Computed values

formula	space group	case	method	total DOS mass md* at T = 300 K [m0]	band-edge effective density of states at T = 300 K [×10¹⁹ per cm³]	modelled thermopower at 300 K for a carrier density of 1 × 10¹⁸ cm⁻³ [uV/K]	highest model-predicted power factor (PF) at 300 K [μW/(cm K²)]	high-frequency dielectric constant	static dielectric constant
Cu2O	Pn-3m, no. 224	holes	PBEsol on HSE06 bands + spin-orbit coupling	0.83	1.9	460	32	7.20	8.1